First-principles data

* Cd3BeO4 [Pnma]: DFT-r2SCAN donor level depth EC − ED (hydrogenic model) 28.9 meV, orbit radius of a donor electron in the hydrogenic model 23.1 Å, static permittivity εs in the screened Coulomb potential of a point charge 10.7